monolayer GeSe on Cu3Au(111) was studied in r2SCAN+rVV10 with HSE06 band edges (remark: this method failed a lab check: a barrier's change between two contacts, against spectra), where its n-SBH equals 0.988 eV and its p-SBH equals 0.882 eV.
Within r2SCAN+rVV10, MgBr2(0001) deposited on InGaSb2(100) [zincblende (110)] is found to have an ideal work of separation (W_sep) of 0.154 J/m², a closest atomic contact across the interface of 3.65 Å and an interface dipole (ID) of -0.128 eV.
a ZrN/Ga2AsSb(001) Schottky junction was studied in r²SCAN, where its energy per unit interface area equals 1.28 J/m².
Within r2SCAN+rVV10, Pt(111) deposited on MnPS3(001) (remark: this method failed a lab check: work of separation) is found to have an ideal work of separation (W_sep) of 1.27 J/m².